Calculated properties

Task: estimate the rev-vdW-DF2 result for a sheet of Ge2Sb2Se5 (space group P-3m1) (2 layers).
Answer: ionisation energy 5.15 eV

Q: What does GGA-PBEsol give for the (110) surface of rock-salt InN (space group Fm-3m) (8.2 Å film)?
A: The work function φ is 4.56 eV.

Task: estimate the r²SCAN+D3(BJ) result for Te substituting for As (next to 4 Ga) in Ga2AlAs3 (space group P3m1) (1 in 12) (remark: doubtful: it includes the strain energy of another functional's geometry).
Answer: energy of substitution 1.20 eV

Q: What does DFT-LDA give for a slab cut parallel to the (0001) plane of Ag (approximately 7 Å thick, with In on the outermost Ag sites)?
A: The work function φ is 3.96 eV.

Task: estimate the GGA-PBEsol result for the (010) surface of TiAl2 (space group Cmmm) (12.2 Å film).
Answer: DOS near EF (about ±0.2 eV) 0.467 states/eV per atom

Q: What does WC give for Pb_Al in Al1 Li1 O2 (space group P3m1) (sublattice concentration 1/9)?
A: The M_tot per cell is 1 Bohr magnetons and the maximum spin magnetic moment on a single atom is 0.164 Bohr magnetons.

Task: estimate the GGA-PBEsol result for the (010) surface plane of Na2 O4 Sn1 Zn1 (space group C2/m) (4.7 Å slab).
Answer: theoretical electronic band gap 0.21 eV

Q: What does DFT-LDA give for Nb_Mo in Mo1 S2 Te2 Ti1 (space group P6̄m2) (x_Nb = 25%)?
A: The DOS near EF (about ±0.4 eV) is 0.697 states/eV per atom, the M_tot per cell is 0.005 Bohr magnetons and the maximum spin magnetic moment on a single atom is 0.001 Bohr magnetons.

Task: estimate the r²SCAN result for Ti substituting for Sc (site 1 of 2) in Sc2In3AlN6 (space group P3m1) (1 in 6).
Answer: lattice constant a 3.181 Å, lattice parameter c 15.65 Å, doped-site bond distance d_avg, averaged over the 6 nearest neighbours 2.169 Å and ΔV_atom/V_atom -1.026 %

Task: estimate the GGA-PBE result for the (110) surface of CrAu4 (space group I4/m) (9.3 Å film).
Answer: surface energy σ 0.99 J/m^2

Q: What does MACE-MPA-0 (machine-learned potential) give for neutral V_In in Hf₂InC MAX phase (supercell size: 32 atoms, reference: pure elements)?
A: The defect formation enthalpy ΔHf is 2.03 eV.

Task: estimate the GGA-PBEsol result for a neutral W vacancy in tetragonal WSi2 (space group I4/mmm) (under -0.5% of biaxial strain in the (001) plane, 27-atom cell).
Answer: average outward movement of the atoms coordinating the defect site -0.034 Å and maximum displacement of a host atom from its unrelaxed position 0.049 Å

Task: estimate the TPSS result for a 2D sheet of Sb2 Sn1 Te4 (space group R3̄m) (1-layer slab).
Answer: ionisation energy 4.87 eV

Q: What does GGA-PBEsol give for C2 Hf1 Ta1 (space group R3̄m)?
A: The lattice constant a is 3.190 Å and the lattice parameter c is 15.69 Å.

Task: estimate the GGA-PBE result for a neutral C vacancy in Zr2CN (space group R-3m) (28-atom cell).
Answer: DOS near EF (about ±0.4 eV) 0.268 states/eV per atom

Q: What does PBE+D3(BJ) give for S3 Se1 Ta1 W1 (space group P3m1)?
A: The lattice constant a is 3.260 Å and the lattice parameter c is 12.17 Å.